DFT results

BaZrPCl, sheet; DFT-PBE (remark: doubtful); valence band maximum below the vacuum level 3.76 eV
Li2TaNbO6 (space group R3); TPSS (remark: doubtful: it includes the strain energy of another functional's geometry); ΔH_mix relative to LiNbO3 (R3c) and LiTaO3 (R3c) 1.063 meV atom⁻¹
ZrTiS4 (space group P-3m1), V_{S}^0 defect (next to 3 Zr), 24-atom cell, from the pure elements; DFT (LDA) (remark: doubtful: it includes the strain energy of another functional's geometry); defect formation enthalpy ΔH_f 3.82 eV
MgZn2S2Se (space group P3m1), P_{Se} defect, under +1.5% of biaxial strain in the (0001) plane (on the ordered crystal's own axes), 1 in 4; hybrid DFT (HSE06); calculated widest gap in the density of states around E_F 2.342 eV; calculated energy of the lowest unoccupied state relative to the highest occupied state 0.000 eV
(001) InI surface (space group Cmcm), 9.4 Å film; hybrid DFT (HSE06); calculated E_g 2.16 eV
LiMnAs (space group P4/nmm), neutral As-on-Mn antisite, 24-atom cell; DFT-PBEsol; density of states within about 0.4 eV of the Fermi energy 0.307 states/eV per atom; spin polarization around the Fermi energy -26.67 %; total magnetization of the cell 4.168 Bohr magnetons; largest atomic spin magnetic moment 3.419 Bohr magnetons
(11-20) CsAsF6 surface (space group R-3), 11.1 Å film; MS2; valence band maximum below the vacuum level 9.47 eV
(100) Ru2CuAl surface (space group Pmn2_1), 4.3 Å film; DFT-PBEsol (remark: doubtful); density of states within about 0.2 eV of the Fermi energy 0.499 states/eV per atom
Cd4SeTe3 (space group P3m1), neutral Li interstitial, 32-atom cell; DFT-PBE; calculated widest gap in the density of states around E_F 0.451 eV; calculated energy of the lowest unoccupied state relative to the highest occupied state 0.000 eV
(11-20) MoRu surface (space group P-6m2), 9.6 Å film; DFT-PBEsol; specific surface energy 2.95 J m-2
(11-20) Al4PAs2Sb surface (space group P3m1), 8.2 Å film; DFT (r2SCAN); electron affinity 3.77 eV
Al6SbP2As3 (space group P31m); DFT-PBEsol; electron effective mass 0.30 m_0
Ga2ScAlP4 (space group I212121); GFN1-xTB (tight binding); atomic volume 21.5 Å^3/atom
ZrScN2 (space group P4/mmm); DFT-PBE; density of states within about 0.4 eV of the Fermi energy 0.223 states/eV per atom; ΔH_mix relative to ScN (Fm-3m) and ZrN (Fm-3m) -46.43 meV atom⁻¹
(110) BaFe2S3 surface (space group Cmcm), 13.5 Å film; DFT (r2SCAN) (remark: doubtful); workfunction 3.51 eV
(10-10) LiAg surface (space group R-3m), 5.9 Å film; DFT-PBEsol; density of states within about 0.2 eV of the Fermi energy 0.380 states/eV per atom
(100) SrAg2As2 surface (space group P4/nmm), 6.6 Å film; DFT-PBEsol; specific surface energy 0.78 J m-2
SnSi2Ge3 (space group P3m1); DFT-PBE; lattice parameter along the a axis 4.105 Å; c 10.09 Å; crystal density 4.429 g/cm3; mean nearest-neighbour distance 2.464 Å; closest contact distance among atoms other than hydrogen 2.416 Å
(010) InGaAlP3 surface (space group Imm2), 4.0 Å film; DFT-PBE; electron affinity 3.83 eV
BN (space group Fmm2), free-standing 2D crystal, 4 layers; HSE06@PBE; electron affinity 1.53 eV [experimental value: BN (cubic, F-43m): electron affinity -0.3 eV]
Zn2Ga3AlO8 (space group R-3m), V_{Zn}^0 defect, 28-atom cell, from the pure elements; PBEsol+D3(BJ) (remark: doubtful: it includes the strain energy of another functional's geometry); defect formation enthalpy ΔH_f 6.89 eV
Mn2CoAl (space group F-43m), neutral Al-on-Co antisite, 32-atom cell, from the pure elements; DFT (r2SCAN) (remark: doubtful); defect formation enthalpy ΔH_f 0.83 eV
(010) Sr3As4 surface (space group Fdd2), 13.3 Å film; DFT-PBEsol; electron affinity 2.78 eV
In2SeS (space group P3m1); PBE+D3(BJ); compression modulus 28 GPa
TaSiC2 (space group P3m1), V_{Si}^0 defect (site 2 of 4), 48-atom cell; DFT-PBEsol; average outward displacement of the defect's nearest neighbors 0.452 Å; largest atomic shift in the host crystal 0.471 Å
B6P5As (space group Cm), C substituting for P (site 4 of 5), 1 in 15; TPSS; calculated widest gap in the density of states around E_F 1.096 eV; calculated energy of the lowest unoccupied state relative to the highest occupied state 0.000 eV
(110) CoCu3 surface (space group Fm-3m), 4.1 Å film; DFT-PBE; calculated E_g 0.00 eV
β-Si3N4 (space group P6_3/m), C_{N} defect (site 1 of 2), 12.5% C; GFN1-xTB (tight binding); calculated widest gap in the density of states around E_F 3.760 eV; calculated energy of the lowest unoccupied state relative to the highest occupied state 0.000 eV [experimental value: undoped Si3N4 (amorphous): band gap 5.0 eV (298 K)]
(11-20) Cu2ZrWO6 surface (space group R-3), 7.8 Å film; DFT-PBEsol; mean nearest-neighbour distance 1.867 Å; geometric slab thickness excluding atomic radii 7.901 Å; smallest interatomic separation 1.793 Å
Hf4AgZnAl2Ga4 (space group P-1); revTPSS (remark: doubtful: it includes the strain energy of another functional's geometry); formation enthalpy -0.45 eV per atom
tetrataenite (NiFe), (110) surface plane, 5.3 Å film; vdW-DF2; magnetic moment per atom 1.73 μB/atom
SrBiO2Br (space group Cmcm), (100) surface, 5.9 Å film; hybrid DFT (HSE06); valence band maximum below the vacuum level 7.12 eV